Computed values

Calculations on the (110) surface of EuHg (Pm-3m) (10.7 Å film) with r²SCAN yield a specific surface energy of 0.66 J/m^2.
Calculations on a (101) slab of ordered Sc0.5Al0.5N (No. 129) (11.5 Å film) with r²SCAN+rVV10 yield a specific surface energy of 3.20 J/m^2.